{"formula": "Ti2CoS4", "sg": "C2/m", "xc": "DFT-PBEsol", "volume [Å³/atom]": 14.8}
{"formula": "PtPd2Ge2", "sg": "Cmc2_1", "xc": "DFT (r2SCAN)", "volume [Å³/atom]": 15.9}